DFT results

Within ωB97M-V//r²SCAN+rVV10, an inhibitor layer of (dimethylamino)trimethylsilane (bound by SiMe3(NMe2) + H* → SiC3H9* + C2H7N) on methyl-functionalized amorphous SiO2 (model of SiOCH) with 2.8 Si-CH3/nm² and 1.4 OH/nm² (1.45 nm² supercell) (remark: r2SCAN+rVV10 missed its lab check on layers' densities and losses; another form might fill its gaps; one patch of a glass that a learned potential made; the slab may have a lower form) is found to have a coverage at saturation, defined by site exhaustion or by further molecules gaining over 0.5 eV less than the first of 0.7 molecules per nm².
Within DFT (r2SCAN), an O atom (bonded to 3 In; 3.98 Å from the defect) at an O vacancy (charge 0; the missing O was bonded to 1 In, 1 Ga and 1 Zn; nearest metals Ga at 1.5 Å, In at 1.9 Å, Zn at 2.2 Å, Ga at 3.3 Å and Ga at 3.4 Å) in amorphous InGaZnO4 of low density (4.75 g/cm³) (remark: not checked against measurements; a learned potential made the glass; with the core hole its sign may differ) is found to have a ΔE_B(O 1s, initial state) with respect to the pristine-film O average of -0.75 eV and a defect-induced initial-state shift in the O 1s binding energy of the same atom of -0.06 eV.
Fe on Zr's site in monoclinic ZrO2 (P21/c) (charge +1, spin 5/2, about C1 symmetry, nucleus: O with 1 Fe at 2.07 Å and 3 Zr at 2.11 to 2.24 Å, 2.07 Å from the atom with the most spin) was studied in hybrid DFT (HSE06), where its Fermi contact hyperfine coupling a_iso of ¹⁷O equals -13.4 MHz, its ¹⁷O anisotropic hfi parameter (A∥ − a)/2 equals -3.41 MHz, its ¹⁷O quadrupole coupling constant equals -1.84 MHz, its quadrupole asymmetry parameter equals 0.27, its net unpaired spin inside the atomic Voronoi polyhedron equals 0.114 electrons and its s contribution to the site's PAW-sphere spin magnetisation equals 0.008 electrons.
Within r²SCAN+rVV10//rev-vdW-DF2, the dissociation of TaNBr3* into TaNBr2* and Br* on N-terminated ε-TaN(10-11) (remark: the same calculation in rev-vdW-DF2 missed its lab check; no saddle was found on the path) is found to have a maximum energy along the proposed reaction path, relative to the adsorbed reactant of 0.00 eV.
the aqueous cleavage of the Si-O bond of Si(OH)3-OHf(OH)3 (a cluster model of a silicate of Hf) by water (3 further explicit waters, in pure water, an alternative to the lowest path found, associative path) was studied in PBE0-D3(BJ)/SMD//B3LYP-D4 (remark: this method missed its lab check; the metal has fewer neighbors than in many solids, so may react far more easily than its film; the metal may hold too few waters; forms with a further bridge, which can be much lower, were left out), where its Δ‡G at 25 °C (greatest increase from the reactants or any preceding local minimum) equals 90.7 kJ mol⁻¹.
Within scalar-relativistic r²SCAN, the Zn–Hg pair (neutral atoms, isolated) (putative electronic ground state) is found to have a HOMO eigenvalue at an interatomic distance of 1.4 Å of -4.14 eV, a HOMO eigenvalue at an interatomic distance of 1.5 Å of -4.26 eV, a HOMO eigenvalue at an interatomic distance of 1.6 Å of -4.38 eV, a HOMO eigenvalue at an interatomic distance of 1.8 Å of -4.59 eV, a HOMO eigenvalue at an interatomic distance of 2 Å of -4.79 eV and a HOMO eigenvalue at an interatomic distance of 2.2 Å of -4.98 eV.
the elementary step CH3CH(CH3)CHC(CH3)CH3* + * → CH3C(CH3)CHC(CH3)CH3* + H* on Ru(10-15) was studied in r²SCAN+rVV10//rev-vdW-DF2 (remark: not checked against measurements), where its reaction energy E_rxn, non-interacting separate adsorbates equals -0.57 eV.
Within transition-state theory on HSE06-D3(BJ)//r²SCAN+rVV10, the reaction O-H* + AlMe3 → O-AlMe2* + CH4 (AlMe3 = trimethylaluminium) at a full inhibitor layer of bis(dimethylamino)dimethylsilane (bound by SiMe2(NMe2)2 + H* → SiC4H12N* + C2H7N; 1.8 per nm²), less one molecule per cell, on a-Al2O3 (7.2 OH/nm²) (1.11 nm² supercell, gas pressure 10 Pa) (remark: not checked against measurements; one patch of a glass that a learned potential made; the slab has a lower form; with estimated vibrations) is found to have an Arrhenius activation energy referenced to the adsorbed state at 250 °C of 0.83 eV, a log10 of the surface reaction rate constant relative to the adsorbed state, k in s⁻¹, T = 250 °C of 5.2, a decadic logarithm of the reverse reaction rate constant, k in s⁻¹, at 250 °C of -7.8, an E_a,des of the gaseous product at 250 °C (Arrhenius) of 0.18 eV, a log10(k_des/s⁻¹) of the gaseous product at 250 °C of 11.4 and a log10 of the reaction probability at 250 °C of 0.0.
Within r²SCAN-D4/SMD//B3LYP-D4, the aqueous Si-Si bond oxidation reaction SiH(SiH3)2-SiH3 + H2SO5 (cluster model of silicon) (concerted oxidation pathway, 3 extra explicit waters, 1 mol L⁻¹ pre-associated etchant) (remark: this method missed its lab check; the change with temperature is unreliable) is found to have a log10 k (Eyring, per bond, k in s⁻¹, 80 °C, 1 M preassociated etchant) of -0.6 and a log10 k (Eyring, per bond, k in s⁻¹, 130 °C, 1 M preassociated etchant) of 0.0.
Within r²SCAN molecular dynamics, one impact of a neutral 14.3 eV Xe atom on clean (111)-oriented platinum surface (target at 0 K, bombarded at 45° to the normal, line of incidence 1.72 and 1.99 Å from two Pt atoms in the top surface plane, when the incident particle experiences the largest force) (remark: one trajectory, not a mean) is found to have a net force on the projectile of 14.5 eV/Å, a r_NN(projectile–Pt) of 2.11 Å, an instantaneous penetration depth of the projectile from the topmost host atom (negative above it) of -1.87 Å and an instantaneous projectile kinetic energy of 9.87 eV.
Within harmonic transition-state theory on RPBE//rev-vdW-DF2, the surface reaction MoO(CH3)Cl3(ads) + H(ads) → MoOCl3(ads) + CH4(ads) on Mo(321) (remark: only an estimate, as no saddle converged; further bonds break past the saddle) is found to have a base-10 logarithm of the per-site forward rate constant in s⁻¹ at 200 °C and unit coverages of 4.1, a base-10 logarithm of the per-site forward rate constant in s⁻¹ at 300 °C and unit coverages of 5.8, a base-10 logarithm of the per-site forward rate constant in s⁻¹ at 400 °C and unit coverages of 7.0 and a 300 °C reverse rate constant per site at unit coverages, log10(k/s⁻¹) of 1.6.
Within PBE0-D3(BJ)/SMD//B3LYP-D4, the splitting of GeH2(SiH3)-SiH3 (model cluster for SiGe) at its Ge–Si bond by the OH⁻ anion together with the N(CH3)4⁺ cation in aqueous medium (reactants plus 3 explicit H2O, preformed etchant complex conc. 1 M, direct non-adduct route) (remark: this method missed its lab check; no saddle was found, so a constrained structure stands in for it) is found to have a first-step Gibbs energy barrier relative to the infinitely separated reactants (Ge–O bond making, Ge–Si bond breaking and H transfer, 25 °C) of 112.7 kJ mol⁻¹.
Within DFT (r2SCAN), Mg and Ta co-doped wurtzite AlN (16.7% and 8.33% of cation sites, respectively) ((0001) epitaxial film, 0% biaxial strain, alloy modeled by one Al36Mg8Ta4N48 SQS) (remark: the same calculation in r2SCAN+rVV10 missed its lab check) is found to have a kt2 (electromechanical coupling) of 10.5 %.
AlCpCl2 adsorbed on Al-terminated θ-CuAl2(001) was studied in detailed balance with unit sticking on rev-vdW-DF2 (remark: this method missed its lab check on binding energies), where its log10 of the desorption rate constant in s⁻¹ at 200 °C equals -1.3, its log10 of the desorption rate constant in s⁻¹ at 300 °C equals 1.8 and its log10 of the desorption rate constant in s⁻¹ at 400 °C equals 3.9.
Within DFT (LDA), layered hexagonal (held flat) ZnO with Mg on 50% of the cation sites (clamped to the wurtzite phase's (0001) plane at -3% biaxial strain, one quasi-random Zn24Mg24O48 cell) (remark: not checked against measurements) is found to have a film energy relative to the wurtzite-type film of 368.8 meV per formula unit.
Within DFT (r2SCAN), an extra Si atom in amorphous W2C (relaxed from the largest voids, mean over sites) (remark: a learned potential made the glass) is found to have a Bader charge of Si at the saddle point of the lowest-barrier hop of 0.41 e, a V_B(Si) at the TS of the lowest-E_a hop of 11.5 Å3, a magnetic moment of Si at the easiest hop's saddle of 0.0 μB and a d_NN(Si) at the saddle point of the lowest-barrier hop of 2.02 Å.